AgPdSc (I4mm, No. 107), cobalt dopant on a palladium site, 1 in 9; r2SCAN; substitution energy 1.58 eV
SnSr2O4 (P4_2/ncm, No. 138), phosphorus dopant on an oxygen site (site 2 of 3), 1 in 16; PBEsol; substitution energy 6.82 eV
B20 CoSi, manganese dopant on a silicon site, 1 in 16; PBEsol (remark: doubtful); substitution energy 1.91 eV
SnGe6Se3Te4 (Cm, No. 8), copper dopant on a tin site, 1 in 4; LDA (remark: doubtful: it includes the strain energy of another functional's geometry); substitution energy 0.98 eV
Ti3AuC (Pm-3m), Si substituting for C, 1 in 8; HSE06; substitution energy 5.01 eV
Pt2MnTa (P4/mmm, No. 123), niobium dopant on a tantalum site, 1 in 8; PBEsol; substitution energy 0.12 eV
Al3CoRu2 (Fmmm, No. 69), gallium dopant on an aluminum site (next to 2 Co and 6 Ru), 1 in 12; HSE06 (remark: doubtful: it includes the strain energy of another functional's geometry); substitution energy 0.73 eV
Ga5Ni (I4/mcm, No. 140), copper dopant on a nickel site, 1 in 4; MACE-MPA-0 (machine-learned potential); substitution energy 0.97 eV
Bi2Sb2Se3Te3, S substituting for Se (3-fold site) in a sheet, 1 in 6; PET-OMat-S (machine-learned potential); substitution energy 0.17 eV
FeYSi (P4/nmm, No. 129), lanthanum dopant on an yttrium site, 1 in 8; vdW-DF-C09 (remark: doubtful: it includes the strain energy of another functional's geometry); substitution energy 0.48 eV
BiInMg2 (P4/mmm, No. 123), arsenic dopant on a bismuth site, 1 in 8; r2SCAN+SOC (remark: doubtful: it includes the strain energy of another functional's geometry); substitution energy -0.35 eV
Sc10Sb3Te3 (P-62m), Lu substituting for Sc (next to 3 Sb, 2 Sc and 3 Te), 1 in 20; HSE06; substitution energy 0.32 eV
BiSb3Te3 (C2/m, No. 12), selenium dopant on a tellurium site (next to 3 Sb), 1 in 18; vdW-DF3-opt1; substitution energy -0.12 eV
ULiN2 (I4_1/amd, No. 141), carbon dopant on a nitrogen site, 1 in 16; r2SCAN (remark: doubtful: it includes the strain energy of another functional's geometry); substitution energy 3.00 eV
Zn5PdMg2 (I4/mmm, No. 139), manganese dopant on a magnesium site, 1 in 8; MACE-MPA-0 (machine-learned potential); substitution energy 0.32 eV
V2MoMn (Fm-3m), Fe substituting for Mn, 1 in 8; HSE06; substitution energy -0.51 eV
orthorhombic perovskite MnKF3 (Pnma, No. 62), cadmium dopant on a manganese site, 1 in 8; r2SCAN (remark: not the ground state; doubtful: two programs disagree under PBEsol); substitution energy 1.51 eV
NiFeCaSi2 (I-4m2, No. 119), zinc dopant on an iron site, 1 in 5; HSE06; substitution energy -0.33 eV
B7P2As3Sb2 (R3m, No. 160), germanium dopant on a phosphorus site (site 1 of 2), 1 in 6; PET-OMAD-S (machine-learned potential); substitution energy 1.26 eV
CdPbI4 (C2/m, No. 12), indium dopant on a cadmium site, 1 in 6; vdW-DF-cx; substitution energy 0.38 eV
TaW3S4Se4 (Cm), Sb substituting for Se (site 4 of 4), 1 in 8; rVV10; substitution energy 1.92 eV
Pt2RbSe3 (R-3m, No. 166), sulfur dopant on a selenium site, 1 in 12; HSE06 (remark: doubtful: it includes the strain energy of another functional's geometry); substitution energy -0.02 eV
wurtzite-derived ZnSiN2, indium dopant on a zinc site, 1 in 8; HSE06 (remark: doubtful: it includes the strain energy of another functional's geometry); substitution energy 3.46 eV
ScMn4Al8 (C2/m), Tl substituting for Al (12-fold site), 1 in 16; r2SCAN; substitution energy 2.44 eV